Formula & System & Theory & Remark & Ti 2p3/2 binding energy shift relative to the substrate peak [eV] \\
\hline
pristine rutile TiO$_{2}$(110) & surface Ti atom (bonded to 5 O, and to O of the adsorbate; 1.3 Å below the adsorbate-free surface's top heavy atom; one of 2 alike) beside reacted HCOOH (split into CHO2 (on Ti) and H (on O)), 0.87 nm⁻² coverage & PBEsol ΔSCF on r2SCAN+rVV10 geometries & other products may be lower; less sure, as electrons probably drifted into a level that the hole pulls down; less sure for a transition metal in a compound & 0.19 \\